DFT results

| crystal | symmetry | case | functional | lowest q = 0 optical phonon frequency ν_opt (minus sign if imaginary) [cm-1] |
|---|---|---|---|---|
| Rh2PdAuNi4Ge4 | I4mm | +0.8% biaxial strain in the (001) plane | r²SCAN | 64.76 |